Computed values

Calculations on Zr incorporated on the Np sublattice in NpAl$_3$ [Pm-3m] (site fraction 1/8) with DFT-LDA yield a calculated highest occupied to lowest unoccupied eigenvalue gap of 0.000 eV. With r2SCAN+D3(BJ), we obtain for Sb incorporated on the Hf sublattice (site 2 of 3) in Hf$_3$ZrS$_7$Se [P3m1] (site fraction 1/12) a calculated highest occupied to lowest unoccupied eigenvalue gap of 0.000 eV. With HISS, we obtain for Ag incorporated on the Cu sublattice in copper niobate [P-1] (site fraction 1/4) (remark: not the ground state) a calculated highest occupied to lowest unoccupied eigenvalue gap of 3.115 eV, a net spin magnetization integrated over the cell of 2 μB and a largest local spin magnetic moment μ$_{spin}$ of 0.807 μB. Calculations on Ti incorporated on the In sublattice in ZB indium arsenide (site fraction 1/16) with DFT-LDA yield a calculated highest occupied to lowest unoccupied eigenvalue gap of 0.000 eV.